{"compound": "ordered Ta0.5Nb0.5Ru3", "space_group": "P4/mmm, No. 123", "method": "PET-OMAD-S (machine-learned potential)", "elastic constant C44 [GPa]": 161.6, "Poisson's ratio (Hill average)": 0.310, "longitudinal speed of sound in a polycrystal [km/s]": 5.875, "transverse speed of sound in a polycrystal [km/s]": 3.083, "elastic Debye temperature [K]": 423.2}
{"compound": "ZrCaO2S", "space_group": "P4/mmm, No. 123", "method": "MACE-MPA-0 (machine-learned potential)", "elastic constant C44 [GPa]": 21.60, "Poisson's ratio (Hill average)": 0.274, "longitudinal speed of sound in a polycrystal [km/s]": 6.001, "transverse speed of sound in a polycrystal [km/s]": 3.348, "elastic Debye temperature [K]": 425.8}
{"compound": "rock-salt niobium monocarbide", "system": "at the lattice parameters of NbN", "method": "PBEsol", "elastic constant C44 [GPa]": 194.0, "observed": "unstrained NbC (rock salt, Fm-3m): C44 = 150 GPa (single crystal)"}
{"compound": "CoNiAl", "space_group": "I4mm", "method": "SevenNet-l3i5 (machine-learned potential)", "remark": "doubtful: it relaxed to a cell whose proportions differ from the given one's by over 8%", "elastic constant C44 [GPa]": 101.0}